Calculated properties

Compound  Symmetry  Case  Method  Work function [eV]
NiPd2Te4  C2/m  (110) surface, 7.6 Å thick film  BLYP  4.44
CoCr2  I4/mmm  (101) surface, 9.4 Å thick film  DFT-HSE06  4.65
VTeSe4  C2/m  sheet, 4L  DFT (LDA)  5.59
NiCuO2  C2/m  (100) surface, 9.7 Å thick film  DFT-PBEsol  4.83